Computed values

ordered Zn0.5Hg0.5S0.25Se0.5Te0.25 (space group No. 25)
functional: PBEsol+U
mixing energy relative to Hg4SSe2Te and Zn4SSe2Te in the Pmm2 structure: 23.10 meV atom⁻¹